Calculated properties

Task: estimate the r²SCAN+rVV10 result for a free-standing slab model of the anatase (I41/amd) TiO2 (101) surface containing 6 cation layers (2×1 cell, bare, 1 Zr_Ti per 39 Å² cell, dopants in the outermost cation layer) (remark: not checked against measurements).
Answer: effective coordination number averaged over Zr sites 5.8, mean zirconium bond length ⟨d⟩ 2.060 angstrom, average Bader charge on the zirconium atoms 2.64 e and average change in host bond vectors far from the dopant sites 0.01 angstrom